Calculated properties

compound & symmetry & case & theory & remark & result \\
\hline
Na2Mg(SO3)2·2H2O & P-1 & holes & r2SCAN with spin–orbit coupling & The holes are so heavy that they may hop rather than move in bands, which the calculation assumes & Seebeck coefficient α for a doping density of 1e+18/cm³ at 900 K 867 uV/K; Seebeck coefficient α for a doping density of 1e+19/cm³ at 900 K 668 uV/K; Seebeck coefficient α for a doping density of 1e+20/cm³ at 900 K 470 uV/K; Seebeck coefficient α for a doping density of 1e+21/cm³ at 900 K 273 uV/K \\
PbCo2(HPO3)3 & Cm & - & r2SCAN+U and HSE06 & - & vibrational frequency with the highest IR intensity 1020 cm⁻¹; intensity of the strongest IR band 2326 km/mol; total infrared absorption intensity 11058 km/mol; maximum polar-mode LO frequency ω$_{LO}$ 2553 cm⁻¹ \\
Lu2CdSe4 & Fd-3m & - & r2SCAN+rVV10 & - & 1D u$_{rms}$(Lu) at 298 K 0.106 angstrom; 1D u$_{rms}$(Cd) at 298 K 0.116 angstrom; 1D u$_{rms}$(Se) at 298 K 0.103 angstrom \\
Zn2MoO4(TeO3) & P21 & - & r²SCAN & - & highest lattice vibrational frequency 945 cm⁻¹; maximum longitudinal phonon frequency at the Gamma point 942 cm⁻¹; average phonon frequency 349 cm⁻¹; Debye temperature from the mean phonon frequency 669 K; maximum phonon gap 109 cm⁻¹; energy of zero-point lattice vibrations 64.9 meV/atom \\
SiO$_2$ & P6$_3$22, No. 182 & electrons & r2SCAN with spin–orbit coupling & - & Seebeck coefficient α for a doping density of 1e+18/cm³ at 600 K -511 uV/K; Seebeck coefficient α for a doping density of 1e+19/cm³ at 600 K -315 uV/K; Seebeck coefficient α for a doping density of 1e+20/cm³ at 600 K -137 uV/K \\
CaBi$_2$ intermetallic & Cmcm, No. 63 & - & r2SCAN+rVV10 & - & first moment of the normalized calcium partial phonon density of states 140 cm⁻¹; first moment of the normalized bismuth partial phonon density of states 65 cm⁻¹ \\
Ba2RhO3F & P4/nmm & at 300 K & r²SCAN & - & median heat-carrier MFP 19 nm; median group velocity v$_g$ of the heat carriers 2.3 km/s; τ$_{median}$ of heat-conducting phonons 7.6 ps \\
SrSnP$_2$O$_8$ & C2/c, No. 15 & - & r²SCAN & without LO-TO splitting & ω$_{max}$(Γ) 1199 cm⁻¹ \\
Tl$_2$B$_2$Se$_7$ & C2/c, No. 15 & - & r2SCAN+rVV10 & - & first moment of the normalized thallium partial phonon density of states 41 cm⁻¹; first moment of the normalized boron partial phonon density of states 576 cm⁻¹; first moment of the normalized selenium partial phonon density of states 150 cm⁻¹ \\
half-Heusler SnCoV & - & - & r²SCAN & - & 1D u$_{rms}$(V) at 298 K 0.070 angstrom; 1D u$_{rms}$(Co) at 298 K 0.069 angstrom; 1D u$_{rms}$(Sn) at 298 K 0.069 angstrom \\
zinc titanium niobium oxide ZnTiNb$_2$O$_8$ & P2, No. 3 & - & r²SCAN & - & stiffness coefficient c$_{11}$ 294 GPa; stiffness coefficient c$_{12}$ 133 GPa; stiffness coefficient c$_{13}$ 152 GPa; stiffness coefficient c$_{22}$ 227 GPa; stiffness coefficient c$_{23}$ 106 GPa; stiffness coefficient c$_{33}$ 310 GPa \\
Ba2Cd2Sb3 & C2/m & at 300 K & r2SCAN+rVV10 & - & lattice heat conductivity 1.3 W m⁻¹ K⁻¹; monoisotopic lattice thermal conductivity 1.4 W m⁻¹ K⁻¹; lattice thermal conductivity at a grain size of 100 nm 0.96 W m⁻¹ K⁻¹; thermal diffusivity of the lattice 1.1 mm²/s; constant-volume heat capacity 1.20 MJ/(m³ K); heat-capacity-weighted anharmonic linewidth-to-frequency ratio in percent 2.2 \\